{"compound": "NbNi2B2", "space_group": "#36", "method": "r²SCAN", "plasma energy [eV]": 3.27, "RMS Fermi velocity [×10⁵ m/s]": 2.82, "bulk resistivity × electron mean free path [×10⁻¹⁶ Ω m²]": 13.8, "lowest plasma frequency ω_p [eV]": 2.48, "largest principal value of ω_p [eV]": 4.20, "ρλ product along the best axis [×10⁻¹⁶ Ω m²]": 8.74}
{"compound": "CsCaP3O9", "space_group": "Pnma", "method": "r²SCAN", "average QTAIM atomic volume of Cs [Å³]": 35.8, "average QTAIM atomic volume of Ca [Å³]": 12.0, "average QTAIM atomic volume of P [Å³]": 3.0, "average QTAIM atomic volume of O [Å³]": 17.8}
{"compound": "ScMgPt4Ga2", "space_group": "P4/mmm", "method": "r²SCAN", "nearest-neighbour Mg–Pt distance [angstrom]": 2.72, "nearest-neighbour Pt–Ga distance [angstrom]": 2.72, "nearest-neighbour Sc–Pt distance [angstrom]": 2.75}
{"compound": "La3Pd7Ge4", "space_group": "C2/m", "method": "r²SCAN", "average imaginary part of the interband relative permittivity (800–2500 nm)": 35}